DFT results

Calculations on Zr₃Pd₂NiAl₃ (P6̄2m) with r²SCAN yield a volume of 17.1 Å^3/atom. Calculations on the (101) surface plane of Nb₅Ir₄Rh (P4/mmm) (11.2 Å film) with SG4 (remark: doubtful: it includes the strain energy of another functional's geometry) yield a surface energy per unit area of 3.09 J/m^2. With GGA-PBEsol, we obtain for RbAu3Se2 (P-3m1) an elastic modulus C44 of 11.43 GPa, a Poisson's ratio νH in the Hill approximation of 0.300, a polycrystalline longitudinal elastic wave velocity vl of 1.750 km/s, a vt (polycrystal) of 0.935 km/s and an elastic Debye temperature θD of 102.4 K. Calculations on Sn substituting for Al (SnAl) (site 1 of 2) in TiPd₄Al₃ (R3̄m) (1 in 12) with AM05 (remark: doubtful: it includes the strain energy of another functional's geometry) yield a ΔE_sub of 1.19 eV. With GGA-PBEsol, we obtain for the (100) surface plane of Pb₂SeTe (Pmn2₁) (4.5 Å film) an electron affinity (EA) of 3.53 eV. Calculations on sodium hexachloropalladate(IV) (R3̄) with rSCAN yield a calculated energy band gap of 1.92 eV. With HSEsol, we obtain for a neutral Cu vacancy (VCu) in CuIn₂ (I4₁/acd) (24-atom cell) a D(E) averaged from about 0.4 eV below to about 0.4 eV above EF of 0.285 states/eV per atom. Calculations on the (001) surface plane of Y₂Pt₆Al (C2/m) (6.0 Å film) with optB88-vdW yield a WF of 5.02 eV.